Simulation summary

With PET-OMAD-S (machine-learned potential), we obtain for Ru₅GeSi₄ (P4/mmm) a compression modulus of 243 GPa.
Calculations on a neutral Sn vacancy (V(Sn)) in SnGeSi₂Se₈ (C2) (48-atom host supercell) with r2SCAN+D3(BJ)-ATM (remark: doubtful) yield a calculated largest energy gap near the Fermi level of 0.977 eV.
Calculations on the neutral B self-interstitial (Bᵢ) in CaPt₃B (Pm) (30-atom host supercell) with PBEsol yield a DOS near EF (about ±0.4 eV) of 0.267 states/eV per atom.
With MACE-MPA-0 (machine-learned potential), we obtain for the (110) surface of PdCuZnAl (P4mm) (10.7 Å film) a surface energy per unit area of 1.06 J m-2.
Calculations on PtAuAg10 (Cm) with r2SCAN-L yield a DOS near EF (about ±0.4 eV) of 0.280 states/eV per atom.
Calculations on neutral Cu on the Te site (Cu(Te)) (next to 1 Cu, 1 Hg and 2 In) in CuHgInTe₃ (Cm) (36-atom cell, chemical potentials of the pure elements) with rev-vdW-DF2 (remark: doubtful: it includes the strain energy of another functional's geometry) yield an E_form of 2.02 eV.
Calculations on a Zn dopant on a Cu site (Zn(Cu)) (next to 4 Cu, 4 Mg and 4 Pd) in Mg₂Pd₃Cu₃ (Pmmm) (1 in every 12 substituted) with HSE03 yield a DOS near EF (about ±0.4 eV) of 0.192 states/eV per atom.
With TM, we obtain for the (100) surface of PdAg4Sn (C2/m) (8.6 Å film) a DOS near EF (about ±0.2 eV) of 0.252 states/eV per atom.
Calculations on Hf2AlB6 (P6/mmm) with PBEsol yield a cell volume per atom of 9.3 Å³ per atom.
Calculations on RuSeTe (P2₁/c) with HSE06 yield a formation energy from the elements of -0.59 eV atom⁻¹.
With PBEsol, we obtain for Pd9Sn2Pb (P-3m1) a formation energy from the elements of -0.47 eV atom⁻¹.
With HSE06, we obtain for the BaRh₂GeP(100) surface (I4mm) (film 8.0 angstroms in thickness) (remark: doubtful: it includes the strain energy of another functional's geometry) a surface energy per unit area of 1.17 J m-2.
Calculations on the SrCa₂Ga₂(100) surface (I4/mmm) (film 14.5 angstroms in thickness) with HSE06 yield a calculated band gap of 0.00 eV.
Calculations on the tetragonal strontium tungsten oxide(101) surface (film 4.9 angstroms in thickness) with HSE06 yield a nearest-neighbor distance averaged over all atoms of 1.876 Å, a film thickness t from the outermost nuclear positions of 4.410 Å and a shortest nearest-neighbor distance of 1.757 Å.
Calculations on the TiTaMoAl(110) surface (P4mm) (film 6.9 angstroms in thickness) with rev-vdW-DF2 yield a DOS near EF (about ±0.2 eV) of 1.037 states/eV per atom.
With HSE06, we obtain for the Gd₂OS₂(110) surface (P2₁/c) (film 10.6 angstroms in thickness) a maximum site-projected spin moment of 6.940 μB.
With revTPSS, we obtain for RuAgSn₄ (Fmmm) a DOS near EF (about ±0.4 eV) of 0.376 states/eV per atom.
With r2SCAN+SOC, we obtain for Ca substituting for Mg in Mg2AuAg (P4/mmm) (1 in 16) a DOS near EF (about ±0.4 eV) of 0.284 states/eV per atom.
With r2SCAN, we obtain for the Cr₃Fe(0001) surface (R3̄m) (film 4.8 angstroms in thickness) (remark: doubtful) a magnetic moment per atom of 0.98 μB/atom.
With SOGGA11, we obtain for a neutral Pd-on-Pt antisite (site 3 of 4) in Ti2PtPdGe2 (Pm) (48-atom cell, from the pure elements) (remark: doubtful: it includes the strain energy of another functional's geometry) an E_form of 0.78 eV.
Calculations on a neutral S vacancy (V(S)) (site 3 of 4) in NbW₂MoS₈ (Pmm2) (24-atom cell, chemical potentials of the pure elements) with r2SCAN+D3(BJ) yield an E_form of 2.96 eV.
Calculations on neutral Hf on the Al site (Hf(Al)) (next to 3 Al, 1 Hf and 12 Mn) in HfMn₈Al₃ (P3m1) (36-atom host supercell) with PBEsol yield a DOS near EF (about ±0.4 eV) of 1.056 states/eV per atom, a spin polarization around the Fermi energy of 1.67 %, a net spin magnetic moment per cell of 1.739 μB and a maximum site-projected spin moment of 0.524 μB.
Calculations on the Ta₅Ru₃(110) surface (P4/mmm) (film 6.7 angstroms in thickness) with r2SCAN yield a work function Φ of 4.48 eV.
Calculations on CdIn4Sb4S (R3m) with HSEsol yield a calculated band gap of 0.16 eV.